formula	space group	system	method	remark	result
reaction Ru(acac)3* → Ru(acac)2* + acac* on Al-terminated RuAl(100) precovered with 11.2 H per nm²	-	1.61 nm² cell, acac: acetylacetonate	optB88-vdW//rev-vdW-DF2	the same calculation in rev-vdW-DF2 missed its lab check on clean surfaces' barriers; the clean surface's value is doubtful	difference in gas-referenced transition-state energy between the covered and clean surfaces (covered − clean) -1.49 eV
amorphous multicomponent oxide with In, Ga and Zn cations in a mole ratio of 1:2:1	-	Ga atom (bonded to 5 O; 3.50 Å from the defect) at an O vacancy with one H 3.9 Å away (charge -1; as H on metal; the missing O was bonded to 2 Ga and 1 Zn; the metals nearest to the vacant site are Ga at 1.3 Å, Ga at 2.1 Å, In at 2.1 Å, Ga at 3.3 Å and Ga at 3.4 Å)	r2SCAN	such values missed their lab check; a learned potential made the glass; metals trap two of the electrons, and in HSE06 such forms are almost never as stable as charge +1	⁷¹Ga NMR quadrupolar coupling parameter C_Q 12.4 MHz; EFG asymmetry parameter η 0.65
amorphous multicomponent oxide with In, Ga and Zn cations in a mole ratio of 5:1:6	-	O atom (neighbours Zn at 1.88 Å (which has 3 O), Zn at 1.95 Å (5 O), Zn at 2.03 Å (4 O), In at 2.18 Å (5 O)), defect-free, quenched sample 5, 1 eV broadening, energy scale calibrated to ZnO's measured peak	r²SCAN with a full core hole	not checked against measurements; a learned potential made the glass	O K-edge σ_abs at peak 1 of 5 0.63 Mb; oxygen K-edge photoabsorption cross section at peak 2 of 5 0.91 Mb; σ_peak (O K-edge XAS, peak 3 of 5) 0.89 Mb; peak absorption cross section σ_peak at the oxygen K edge (4th peak out of 5) 0.47 Mb; peak absorption cross section σ_peak at the oxygen K edge (5th peak out of 5) 0.42 Mb
a-InGaZnO4	-	reaction Zn-O + H2 → Zn-H + H-O of one molecule with one Zn-O bond, mean over 3 typical bonds	rev-vdW-DF2 on r²SCAN+rVV10 geometries	the same calculation in r2SCAN+rVV10 missed its lab check on reaction energies; a learned potential made the glass; the search is unsure in glasses with a metal; reducing the cations instead may be far more favourable	ΔE_rxn (vs. free molecule + empty glass, negative = favourable) 1.29 eV
the reaction Si2Cl6* → 2 SiCl3* on Si-terminated tetragonal MoSi2(112) precovered with 3.2 PF3 per nm²	-	1.24 nm² cell	harmonic transition-state theory on RPBE//rev-vdW-DF2	an adsorbed state may be short-lived; a lower path may have been missed; only an estimate, as no saddle converged; may be too fast, as any rise to the separated fragments isn't counted; the reactant is unbound in this method, so this means little	log10 of the rate constant of the forward reaction in s⁻¹ at 200 °C -3.1; log10 of the rate constant of the forward reaction in s⁻¹ at 300 °C -0.5; log10 of the rate constant of the forward reaction in s⁻¹ at 400 °C 1.3
P_Al at the RuAl(110)/α-quartz SiO2(0001) coincidence interface with O-terminated SiO2	-	most stable site, one solute atom per 1.26 nm², matched at 10:6 surface cells, rotated by 0°, SiO2 strained by 1.1% and -1%	r2SCAN	an idealized interface, with no sites tried inside the SiO2; the partner has distorted; may not be fully relaxed; the host has moments that may be an artifact; the interface was relaxed in a higher electronic state	minimum P-Ru distance from the solute 2.30 Å; minimum P-Al distance from the solute 2.79 Å; net Bader charge of the P solute -0.28 e; V_Voronoi of the P solute 12.6 Å³
unpassivated diamond (100) 2×1 with symmetric dimers	-	surface C atom (bonded to 3 C, and to Hf of the adsorbate; 0.2 Å above the adsorbate-free surface's top heavy atom) beside intact adsorbed HfCl4, coverage 0.99 per nm²	PBEsol ΔSCF on r²SCAN+rVV10 geometries	its lab check passed, but had no case like this; a lower magnetic state wasn't used	E_B(C 1s) (adsorbate-free surface E_vac = 0, calibrated to one experimental line) 289.63 eV; C 1s CLS relative to the substrate component -1.43 eV
amorphous In-Ga-Zn oxide (In:Ga:Zn = 2:1:3)	-	O atom (neighbours Ga at 1.93 Å (which has 4 O), Zn at 1.95 Å (4 O), Zn at 2.07 Å (4 O), In at 2.38 Å (6 O)), defect-free, quenched sample 6, rearranged to a lower form, 1 eV broadening, energy scale calibrated to ZnO's measured peak	LAK with a full core hole on r²SCAN geometries	not checked against measurements; a learned potential made the glass	O K-edge σ_abs at peak 1 of 4 1.43 Mb; oxygen K-edge photoabsorption cross section at peak 2 of 4 0.77 Mb; σ_peak (O K-edge XAS, peak 3 of 4) 0.35 Mb; peak absorption cross section σ_peak at the oxygen K edge (4th peak out of 4) 0.36 Mb
Mo(NH3)P(PF3)2* dissociation to Mo(NH3)(PF3)2* and P* on the Mo/N termination of β-Mo2N(001)	-	-	harmonic transition-state theory on rev-vdW-DF2	this method missed its lab check on barriers; only an estimate, as no saddle converged	log10 of the rate constant of the forward reaction in s⁻¹ at 200 °C 10.0; log10 of the rate constant of the forward reaction in s⁻¹ at 300 °C 10.4; log10 of the rate constant of the forward reaction in s⁻¹ at 400 °C 10.7; log10 of the site-normalized backward rate constant in s⁻¹ at unit coverages, 300 °C 11.6
gaseous InHCl	-	name: chlorohydridoindium	binary-encounter-Bethe (BEB) theory on G0W0 levels//ωB97X-D3(BJ)	not checked against measurements	electron energy at the peak of the ionisation cross section 68 eV
wurtzite aluminum nitride	#186	Si–Y defect pair (SiAl–YAl), charge 0, spin 1/2, about C1 symmetry, nucleus: Al with 4 N at 1.86 to 1.96 Å, 2.97 Å from the atom with the most spin	DD-PBE0 on HSE06 geometries	the isotropic part lacks core polarization	isotropic hyperfine parameter a for ²⁷Al 6.92 MHz; ²⁷Al anisotropic hyperfine constant b (A∥ = a + 2b) 6.97 MHz
cubic yttrium(III) oxide	-	Cl-on-O substitution (ClO), net spin 1 μB at charge 0 and 2 μB at charge -1	DD-r²SCAN	from an extrapolated curve; such values missed their lab check	relaxation energy in charge state -1, from the equilibrium geometry of charge state 0 1.31 eV; electron–phonon coupling strength (Huang–Rhys factor) in charge state -1, from the geometry of charge state 0 34